optB86b-vdW predicts that Cu2GeI4(10-1) (C2/m, No. 12) has a surface energy per unit area of 0.2 J/m2.
DFT (PBE) gives La3Al(211) (Pm-3m, No. 221) a surface energy per unit area of 0.9 J/m2.
r2SCAN meta-GGA predicts that LaNiBi2(101) (P4/nmm, No. 129) (without spin polarization) has a surface energy per unit area of 0.7 J/m2.
r2SCAN meta-GGA predicts that PrFeSi3(100) (I4mm, No. 107) has a surface energy per unit area of 1.2 J/m2.
r2SCAN+rVV10 gives CsInBr2(010) (Cmcm, No. 63) a surface energy per unit area of 0.1 J/m2.
r2SCAN meta-GGA predicts that the (110) surface of CsCl-type RuSi (Pm-3m) has a surface energy per unit area of 1.7 J/m2.
r2SCAN meta-GGA predicts that Ba2PdAu(001) (Pmmn, No. 59) has a surface energy per unit area of 0.3 J/m2.
r2SCAN meta-GGA gives AcCu(001) (Pnma, No. 62) a surface energy per unit area of 0.8 J/m2.